a-InGaZnO4 model prepared by cooling at 270 K/ps, H atom (neighbours Ga at 1.55 Å (which has 3 O); nearest O at 2.71 and 2.74 Å) at interstitial H (charge -1; as H on metal; nearest metals Ga at 1.6 Å, Zn at 3.0 Å, In at 3.0 Å, Zn at 3.1 Å and Ga at 3.2 Å) by LAK on r2SCAN geometries (remark: such values missed their lab check, which had only other elements; a learned potential made the glass; usually not the lowest form at this charge; includes a lasting rearrangement of the glass) -> NQCC C_Q for ²H 0.083 MHz, EFG asymmetry parameter η 0.03